{"formula": "W4MoSi", "sg": "P4/nmm", "xc": "r²SCAN", "calculated band gap [eV]": 0.0}
{"formula": "CaY2HfSe6", "sg": "R-3m", "xc": "r²SCAN", "calculated least direct gap [eV]": 1.91}
{"formula": "LuFeSi", "sg": "Pnma", "xc": "r²SCAN", "magnetic moment [μB per atom]": 0.0}
{"formula": "Li6Nb4Mn5H30", "sg": "C2/m", "case": "(30-1) surface", "xc": "r²SCAN", "work function [eV]": 3.4}
{"formula": "HfTa2W2B4C3", "sg": "P-6m2", "case": "(20-25) facet", "xc": "GGA-PBEsol", "surface energy [J/m²]": 3.4}
{"formula": "GaRhF6", "sg": "C2/m", "xc": "r²SCAN", "formation energy [eV per atom]": -2.3}
{"formula": "FeRhO3", "sg": "R3c", "xc": "r2SCAN+U", "net moment per magnetic atom with spins free to turn [μB]": 0.00}
{"formula": "NbP2Se7", "sg": "Pbam", "xc": "r2SCAN+rVV10", "magnetic moment [μB per atom]": 0.0}
{"formula": "MnSbO(BO3)", "sg": "Pnma", "xc": "r2SCAN+U", "magnetic moment [μB per atom]": 0.0}
{"formula": "cesium strontium iodide", "sg": "Cmcm", "xc": "SCAN", "calculated band gap [eV]": 4.2}
{"formula": "Ti4Mn5FeSi2", "sg": "P2/m", "xc": "r²SCAN", "bulk modulus [GPa]": 132}
{"formula": "ZnCrTiSe3S", "sg": "P4/nmm", "xc": "r2SCAN+rVV10", "density [g/cm³]": 5.20, "energy above competing phases [meV/atom]": 272, "cohesive energy [eV/atom]": 3.92, "states at Fermi level [per eV per atom]": 0.22}
{"formula": "GdY3RuI5", "sg": "Aem2", "xc": "r²SCAN", "remark": "the magnetic order is undecided", "magnetic moment [μB per atom]": 0.0}
{"formula": "hexagonal nickel antimonide", "xc": "r²SCAN", "bulk modulus [GPa]": 125}
{"formula": "TaReC", "sg": "P4/nmm", "case": "(110) facet", "xc": "r²SCAN", "surface energy [J/m²]": 2.3}
{"formula": "4H-SrMnO3", "sg": "P63/mmc", "xc": "r2SCAN+U", "density [g/cm³]": 5.42, "energy above competing phases [meV/atom]": -30}